Calculated properties

compound & system & method & remark & infrared intensity (per cell, field normal to the surface) [km/mol] \\
\hline
α-cristobalite SiO2(101) with 4.9 single silanols per nm² & band of the bend of OH bonded to Hf and Si (one mode per cell) at the reacting site after the step O-HfCl3* + H2S → O-HfCl2(SH)* + HCl (earlier: HfCl4 binds at O-H and loses Cl as HCl), 1.6 nm² cell & DFT-PBEsol & not checked against measurements; the product may have lower forms & 100 \\
Si(100)-(2×1), with one OH and one H on each dimer, and every OH on the same side of the row & band of the Hf-Cl stretch of Cl bonded to Hf (2 modes per cell) at the reacting site after the step O-H* + HfCl4 → O-HfCl3* + HCl, 1.2 nm² cell & DFT-PBEsol & not checked against measurements; the product may have lower forms & 1.1 \\